First-principles data

Formula  System  Theory  Remark  Shortest pseudocubic lattice parameter [Å]  Pseudocubic lattice parameter bpc, with apc ≤ bpc ≤ cpc [Å]  Longest pseudocubic lattice constant [Å]
monoclinic (P21/c) Hf0.5Zr0.5O2 with Gd on 6.25% of the cation sites and compensating vacancies on 1.56% of the O sites  clamped to the polar phase's (001) plane at +3% biaxial strain, in its own lowest orientation, one quasi-random Hf15Zr15Gd2O63 cell  r2SCAN+rVV10  not checked against measurements  5.128  5.210  5.427
t-Hf0.5Zr0.5O2:Ba (P42/nmc) with 6.25% Ba on the cation sublattice and 3.12% charge-compensating V_O on the O sublattice  on a (001) polar-phase template at -2% epitaxial strain, in its own energetically favored orientation, one Hf15Zr15Ba2O62 quasirandom configuration  r²SCAN  not checked against measurements; the tetragonal cell is distorted, and is tetragonal only on average  4.950  5.206  5.267
Sc-doped monoclinic Hf0.5Zr0.5O2 (P21/c) with Sc on 6.25% of cation sites and charge-compensating vacancies on 1.56% of O sites  on a (111) polar-phase template at +1% epitaxial strain, in its own energetically favored orientation, one Hf15Zr15Sc2O63 quasirandom configuration  r²SCAN  not checked against measurements  4.949  5.108  5.299
t-HfO2:Er (P42/nmc) with 6.25% Er on the cation sublattice and 1.56% charge-compensating V_O on the O sublattice  on a (001) polar-phase template at 0% epitaxial strain, in its own energetically favored orientation, one Hf30Er2O63 quasirandom configuration  GGA-PBEsol  not checked against measurements; the tetragonal cell is distorted, and is tetragonal only on average  5.032  5.077  5.240